1. LaPd$_{2}$In in P6$_{3}$/mmc, Lu-on-La substitution, 1 out of 8: PBEsol density of states within about 0.4 eV of the Fermi energy 0.526 states/eV per atom
2. GeCrTe$_{3}$, freestanding sheet: PBEsol IP 4.87 eV
3. PtPd2Ni3Si3 in Amm2, neutral Ni vacancy (site 1 of 2), 36-atom cell: r2SCAN density of states within about 0.4 eV of the Fermi energy 0.239 states/eV per atom
4. Ba$_{4}$HfTiZr$_{2}$O$_{12}$ in I4/mmm: r2SCAN mixing energy relative to Ba$_{2}$HfZrO$_{6}$ and Ba$_{2}$TiZrO$_{6}$ in the P4/mmm structure -0.004 meV/atom